Calculated properties

| Compound | Symmetry | Theory | Remark | Enthalpy of mixing ΔH_mix from the Fmm2 end members Ga2Al2As3Sb and Ga2In2As3Sb [meV/atom] |
|---|---|---|---|---|
| Ga2AlInAs3Sb | Cm | MS2 | doubtful: it includes the strain energy of another functional's geometry | -1.054 |